Computed values

We ran RPBE on the (121) surface of Eu3GaO (space group Imma) (remark: on (121), next to Eu and Ga) and found that its ΔE‡(N2* dissociation, RPBE) is 0.49 eV and its dissociative chemisorption energy of N2 with fragments on neighbouring sites at the RPBE level is -1.85 eV. We ran RPBE on a (010)-oriented surface of lanthanum osmium silicide (LaOs2Si) (space group Cmcm) (remark: on the La side of (010), next to La and Os) and found that its ΔE‡(N2* dissociation, RPBE) is 0.58 eV and its dissociative chemisorption energy of N2 with fragments on neighbouring sites at the RPBE level is -1.37 eV.